DD-RSH-CAM predicts that PbTiAs2O8 in P-3 has a calculated VBM–CBM gap of 5.59 eV.
MVS gives orthorhombic La₂NiLiSn₄ in Amm2 (same cell size and shape as La₂NiLiGe₄) a calculated VBM–CBM gap of 0.00 eV.
r2SCAN gives rhombohedral CdPb₂Br₆ in R3̄m a calculated VBM–CBM gap of 2.89 eV.
GW (G0W0@PBEsol) gives trigonal Zr₄SnS₇Se₃ in P3m1 a calculated VBM–CBM gap of 1.19 eV.
HSE06 predicts that cubic ZrRh₂Ga in Fm3̄m has a calculated VBM–CBM gap of 0.00 eV.
HSE06 gives monoclinic BaLaFeTaO₆ in Cm (same cell size and shape as BaLaFeBiO₆) a calculated VBM–CBM gap of 2.78 eV.
DD-r2SCANH predicts that orthorhombic Sc₂PSbO₈ in Cmmm has a calculated VBM–CBM gap of 3.71 eV.
HISS predicts that tetragonal Fe₂Pt₃Ni₂ in I4mm has a calculated VBM–CBM gap of 0.00 eV.
LDA predicts that tetragonal Ba₂TaO₄ in I4/mmm has a calculated VBM–CBM gap of 0.00 eV.
HSE06 gives hexagonal Hf₃Ni₃Ge₂Si in P6̄2m ((101̄0) plane strained biaxially by +3.6%) a calculated VBM–CBM gap of 0.00 eV.
B1WC gives tetragonal silver gallium ditelluride in P4̄m2 a calculated VBM–CBM gap of 0.55 eV. Experimentally, AgGaTe2 (chalcopyrite, I-42d) has a band gap of 1.32 eV (300 K).
rev-vdW-DF2 predicts that orthorhombic GaAlS₃ in Cmc2₁ ((010) plane strained biaxially by -1.5%) has a calculated VBM–CBM gap of 2.51 eV.
LDA gives trigonal NbMo₃Se₇Te in P3m1 ((0001) plane strained biaxially by +2%, remaining dimensions unchanged) a calculated VBM–CBM gap of 0.00 eV.
HSE06 predicts that triclinic PdPt₃Si₄ in P1̄ has a calculated VBM–CBM gap of 0.00 eV.
vdW-DF3-opt1 predicts that Y4Hf3Si3O18 in Cm has a calculated VBM–CBM gap of 3.88 eV.
HSE06 gives rhombohedral Na₅H₄F in R3̄m ((0001) plane strained biaxially by -1%) a calculated VBM–CBM gap of 4.74 eV.
HSE06 gives monoclinic Sr₂CoAl₂O₆ in C2/m a calculated VBM–CBM gap of 3.07 eV.
HSE06+D3 gives monoclinic C₂₆H₈F₄N₄S₂ in P2₁/c (P = 1.5 GPa) a calculated VBM–CBM gap of 0.79 eV.
HSE06 predicts that Zr2InN in P63/mmc (+2.25% shear strain between [0001] and [1-100]) has a calculated VBM–CBM gap of 0.00 eV.
r2SCAN predicts that tetragonal TaAu₃ in I4/mmm has a calculated VBM–CBM gap of 0.00 eV.
HSE06 predicts that orthorhombic BaSrCuP₂ in Cmc2₁ has a calculated VBM–CBM gap of 0.00 eV.
HSE06 gives orthorhombic BaNiPb₂ in Cmcm (uniaxial strain ε = -0.5% along [100]) a calculated VBM–CBM gap of 0.00 eV.
r2SCAN predicts that monoclinic ordered RuAs₁.₅P₀.₅ in Pm has a calculated VBM–CBM gap of 0.47 eV.
LDA predicts that trigonal Hf₂TiS₂Se₄ in P3̄m1 has a calculated VBM–CBM gap of 0.00 eV.
HSE06 predicts that orthorhombic ordered CdHf₀.₅Zr₀.₅N₂ in Imma (Imma chemical order, 62% hetero-pairs) (remark: doubtful) has a calculated VBM–CBM gap of 0.27 eV.
AM05 predicts that orthorhombic PdSn₄ in Ccce (uniaxial strain ε = +2% along [100]) has a calculated VBM–CBM gap of 0.00 eV.
PBEsol predicts that orthorhombic Sr₆ZnAl in Fmmm has a calculated VBM–CBM gap of 0.00 eV.
HSE06 gives monoclinic PbGe₃SSe₃ in Cm (uniaxial strain ε = -2.25% along [010]) a calculated VBM–CBM gap of 0.59 eV.
DD-RSH-CAM gives monoclinic PbTiGe₂O₇ in C2 a calculated VBM–CBM gap of 4.79 eV.
WC predicts that hexagonal scandium monophosphide in P6̄m2 (uniaxial strain ε = +3% along [112̄0]) has a calculated VBM–CBM gap of 0.00 eV. In experiments on unstrained ScP (Fm-3m), the band gap is 1.1 eV (p to d gap).
TPSS gives orthorhombic Mg₂AgAlS₄ in Fmm2 a calculated VBM–CBM gap of 2.55 eV.
WC gives rhombohedral SrOsF₆ in R3̄ (same cell size and shape as BaOsF₆) a calculated VBM–CBM gap of 0.00 eV.